Computed values

Within DFT-r2SCAN, rhombohedral MoBiF₆ (R-3) is found to have an onset of strong absorption (10 per μm) of 5.875 eV, a reflectance at 589 nm of 7.816 %, a refractive index at 589 nm of 1.776, an extinction coefficient at 589 nm of 0.000, a refractive index at 193 nm of 1.953 and an extinction coefficient at 193 nm of 0.763.
Within MN12-SX, K2MgCl2I2 (I4/mmm) (at 2 GPa) is found to have an onset of strong absorption (10 per μm) of 6.351 eV, a reflectance at 589 nm of 8.450 %, a refractive index at 589 nm of 1.820, an extinction coefficient at 589 nm of 0.000, a refractive index at 193 nm of 2.433 and an extinction coefficient at 193 nm of 0.170.
Within GAM, tetragonal Ga₂Al₂NAs₃ (P-4m2) (+2.25% biaxial strain in the (001) plane) is found to have an onset of strong absorption (10 per μm) of 1.586 eV, a reflectance at 589 nm of 30.68 %, a refractive index at 589 nm of 3.301, an extinction coefficient at 589 nm of 0.742, a refractive index at 193 nm of 1.358 and an extinction coefficient at 193 nm of 2.599.
Within DFT-PBEsol, monoclinic Rb₂SnSeTe (P2₁/m) (remark: doubtful) is found to have an onset of strong absorption (10 per μm) of 1.560 eV and a reflectance at 589 nm of 21.48 %.
In experiments on unstrained MgSe (phase not stated), the refractive index is 2.48 (at 589 nm). Within DFT-r2SCAN, zinc-blende MgSe (F-43m) (+3% biaxial strain in the (001) plane) is found to have an onset of strong absorption (10 per μm) of 4.425 eV, a reflectance at 589 nm of 14.27 %, a refractive index at 589 nm of 2.214, an extinction coefficient at 589 nm of 0.000, a refractive index at 193 nm of 1.933 and an extinction coefficient at 193 nm of 1.724.
trigonal InGa₄AlN₆ (P3) (-1.5% uniaxial strain along [0001], other dimensions held) was studied in DFT-PBEsol, where its onset of strong absorption (10 per μm) equals 3.480 eV, its reflectance at 589 nm equals 21.64 %, its refractive index at 589 nm equals 2.712, its extinction coefficient at 589 nm equals 0.252, its refractive index at 193 nm equals 2.654 and its extinction coefficient at 193 nm equals 1.402.
Experiment gives GaSe (phase not stated) a refractive index of 2.6 (mid-infrared). beta-GaSe (P6₃/mmc) was studied in B3LYP, where its onset of strong absorption (10 per μm) equals 3.815 eV, its reflectance at 589 nm equals 22.20 %, its refractive index at 589 nm equals 2.782, its extinction coefficient at 589 nm equals 0.002, its refractive index at 193 nm equals 2.021 and its extinction coefficient at 193 nm equals 2.126.
Within r²SCAN+rVV10, orthorhombic MgAsP (C222) is found to have an onset of strong absorption (10 per μm) of 2.331 eV, a reflectance at 589 nm of 33.90 %, a refractive index at 589 nm of 3.777, an extinction coefficient at 589 nm of 0.186, a refractive index at 193 nm of 1.568 and an extinction coefficient at 193 nm of 2.560.
In experiments on unstrained WO3 (P21/c), the refractive index is 2.5 (single crystal, 298 K, mean of principal indices, modified Chaulnes method). Within DFT-HSE06, tetragonal WO₃ (P4/ncc) (+1.5% uniaxial strain along [001], other dimensions held) is found to have an onset of strong absorption (10 per μm) of 3.011 eV, a refractive index at 589 nm of 2.656, a refractive index at 193 nm of 1.744 and an extinction coefficient at 193 nm of 1.956.
Within DFT-r2SCAN, rhombohedral Ca₂OsBiO₆ (R-3) (-1% biaxial strain in the (0001) plane) is found to have an onset of strong absorption (10 per μm) of 1.873 eV, a reflectance at 589 nm of 23.26 %, a refractive index at 589 nm of 2.693, an extinction coefficient at 589 nm of 0.630, a refractive index at 193 nm of 1.883 and an extinction coefficient at 193 nm of 1.170.
wolframite-type InNbO₄ (+1.5% uniaxial strain along [010]) was studied in HSE03, where its onset of strong absorption (10 per μm) equals 4.948 eV, its reflectance at 589 nm equals 13.96 %, its refractive index at 589 nm equals 2.193, its extinction coefficient at 589 nm equals 0.000, its refractive index at 193 nm equals 2.345 and its extinction coefficient at 193 nm equals 1.427.
Within Hartree-Fock, CuGa4AlTe8 (P-42m) (+1.5% uniaxial strain along [001]) is found to have an onset of strong absorption (10 per μm) of 6.396 eV, a reflectance at 589 nm of 14.51 %, a refractive index at 589 nm of 2.231, an extinction coefficient at 589 nm of 0.000, a refractive index at 193 nm of 3.054 and an extinction coefficient at 193 nm of 0.174.
trigonal Cd₃Ga₃Si₂SbO₁₄ (P321) was studied in GW (G₀W₀@r²SCAN), where its onset of strong absorption (10 per μm) equals 5.482 eV, its reflectance at 589 nm equals 7.851 %, its refractive index at 589 nm equals 1.778, its extinction coefficient at 589 nm equals 0.000, its refractive index at 193 nm equals 2.011 and its extinction coefficient at 193 nm equals 0.289.
Within DFT-r2SCAN, Ruddlesden-Popper Ba₂ZrO₄ (I4/mmm) (+1% uniaxial strain along [001]) is found to have an onset of strong absorption (10 per μm) of 4.651 eV, a reflectance at 589 nm of 12.72 %, a refractive index at 589 nm of 2.109, an extinction coefficient at 589 nm of 0.000, a refractive index at 193 nm of 2.317 and an extinction coefficient at 193 nm of 1.036.
BaSr3O8 (Pmm2) (+2.25% shear strain between [001] and [100]) was studied in GW (G₀W₀@PBEsol), where its onset of strong absorption (10 per μm) equals 6.744 eV, its reflectance at 589 nm equals 5.593 %, its refractive index at 589 nm equals 1.619, its extinction coefficient at 589 nm equals 0.000, its refractive index at 193 nm equals 1.795 and its extinction coefficient at 193 nm equals 0.121.
Within DFT-HSE06, tetragonal Li₂BaSiO₄ (I-42m) (-1% biaxial strain in the (100) plane) is found to have an onset of strong absorption (10 per μm) of 7.650 eV, a reflectance at 589 nm of 6.843 %, a refractive index at 589 nm of 1.709, an extinction coefficient at 589 nm of 0.000, a refractive index at 193 nm of 1.945 and an extinction coefficient at 193 nm of 0.000.
Within DFT-r2SCAN, orthorhombic CsMgZn₃As₃ (Pmm2) (on the lattice of CsCdZn3As3) is found to have an onset of strong absorption (10 per μm) of 2.262 eV, a reflectance at 589 nm of 34.13 %, a refractive index at 589 nm of 3.781, an extinction coefficient at 589 nm of 0.325, a refractive index at 193 nm of 0.977 and an extinction coefficient at 193 nm of 2.105.
Within DFT-HSE06, Mg2Hg3Te5 (I-4m2) is found to have an onset of strong absorption (10 per μm) of 2.138 eV, a reflectance at 589 nm of 29.15 %, a refractive index at 589 nm of 3.280, an extinction coefficient at 589 nm of 0.446, a refractive index at 193 nm of 1.940 and an extinction coefficient at 193 nm of 2.064.
Within DFT-HSE06, cubic Pb₃CdS₄ (P-43m) is found to have an onset of strong absorption (10 per μm) of 2.639 eV, a reflectance at 589 nm of 23.89 %, a refractive index at 589 nm of 2.912, an extinction coefficient at 589 nm of 0.014, a refractive index at 193 nm of 1.419 and an extinction coefficient at 193 nm of 2.039.
Within DFT-PBEsol, trigonal RbLiGeF₆ (P312) (+3% biaxial strain in the (11-20) plane) is found to have an onset of strong absorption (10 per μm) of 6.951 eV, a reflectance at 589 nm of 2.998 %, a refractive index at 589 nm of 1.419, an extinction coefficient at 589 nm of 0.000, a refractive index at 193 nm of 1.620 and an extinction coefficient at 193 nm of 0.014.
Within r²SCAN+D4, cubic NO₂ is found to have an onset of strong absorption (10 per μm) of 4.211 eV, a reflectance at 589 nm of 10.63 %, a refractive index at 589 nm of 1.968, an extinction coefficient at 589 nm of 0.000, a refractive index at 193 nm of 1.736 and an extinction coefficient at 193 nm of 1.800.
monoclinic BaSrSb₂O₆ (Cm) was studied in DFT-PBEsol, where its onset of strong absorption (10 per μm) equals 1.773 eV, its reflectance at 589 nm equals 36.34 %, its extinction coefficient at 589 nm equals 1.829, its refractive index at 193 nm equals 2.255 and its extinction coefficient at 193 nm equals 1.085.
Within LC-ωPBE, CaBPO5 (P3221) is found to have an onset of strong absorption (10 per μm) of 14.66 eV, a reflectance at 589 nm of 3.777 %, a refractive index at 589 nm of 1.482, an extinction coefficient at 589 nm of 0.000, a refractive index at 193 nm of 1.520 and an extinction coefficient at 193 nm of 0.000.
Within DFT-PBEsol, orthorhombic YSc₃BN₅ (Imm2) is found to have an onset of strong absorption (10 per μm) of 1.560 eV, a reflectance at 589 nm of 36.95 %, a refractive index at 589 nm of 3.632, an extinction coefficient at 589 nm of 1.259, a refractive index at 193 nm of 2.242 and an extinction coefficient at 193 nm of 1.681.